DFT results

According to B3LYP-D4/C-PCM with 12 explicit outer waters, [Co(CHN4)(H2O)5]⁺ in aqueous solution (octahedral, quartet, ligand bound by 1 ring N; ligand, in any protonation state: tetrazolate) has an average distance from cobalt to the nitrogen donor in the ligand's ring of 2.128 Å, an average Co–OH₂ bond length of 2.152 Å, a number of H-bonds donated to outer-shell waters of 10 and a H-bond count with outer waters (solute as acceptor) of 6.